How well do first-principles methods describe OsBe2 (P63/mmc)?

Band gap. Calculations give 0.00 eV with SCAN, 0.00 eV with PBE, 0.00 eV with PW91, 0.00 eV with PBEsol and 0.00 eV with r2SCAN. In the lab it is 0 eV (a metal, no gap).